| Compound | Symmetry | Method | Refractive index at long wavelengths | Electronic permittivity | Refractive index at 589 nm | Birefringence at long wavelengths | Birefringence at 589 nm | Onset of direct absorption at 1 per μm [eV] |
|---|---|---|---|---|---|---|---|---|
| triclinic C16H10Cu3N7S3 | No. 1 | r2SCAN+rVV10 shifted to the HSE06 gap | 2.01 | 4.03 | 2.13 | 0.560 | 0.637 | 2.49 |